Computed values

| Compound | Symmetry | Case | measured | Theory | Remark | Result |
|---|---|---|---|---|---|---|
| w-BN | P63mc | (10-10) surface, 4.4 Å film | - | DFT (r2SCAN) | - | mean distance to the nearest neighbour 1.417 Å; distance between the film's outermost nuclei 3.441 Å; shortest distance between two atoms 1.417 Å |
| tetragonal HfGa$_2$ intermetallic | I4$_1$/amd | - | - | vdW-DF-C09 | - | density of states within about 0.4 eV of the Fermi level 0.306 states/eV per atom |
| ScAlN2 | R-3m | under +2% of biaxial strain in the (0001) plane ({111} on the underlying cubic axes) | - | DFT (PBE) | - | calculated widest gap near the Fermi level 0.485 eV; calculated gap between filled and empty levels 0.485 eV |
| rhombohedral cobalt palladium silicide (Co$_3$PdSi$_4$) | R3 | gallium substituting for cobalt, 1-in-12 replacement | - | PET-OMat-S (machine-learned potential) | - | substitution energy 3.4 eV |
| Ni2P | P-62m | - | formation enthalpy = -44 kcal/mol, or -0.636 eV/atom (298 K) | DFT-LDA | doubtful: it includes the strain energy of another functional's geometry | energy of formation -0.5 eV/atom |
| rhombohedral Hf$_3$SSe$_5$ | R3 | - | - | rev-vdW-DF2 | - | mean electron mass 0.44 m_e |
| rhombohedral sodium lithium niobium oxide (NaLiNb$_2$O$_6$) | R3 | neutral antisite lithium on the sodium sublattice, 40 atoms per supercell, pure elements as reference | - | MACE-MPA-0 (machine-learned potential) | - | defect formation energy -0.2 eV |
| orthorhombic GaAl$_3$PAs$_3$ | Amm2 | - | - | PET-MAD-S 1.6 (machine-learned potential) | - | energy of formation -0.6 eV/atom |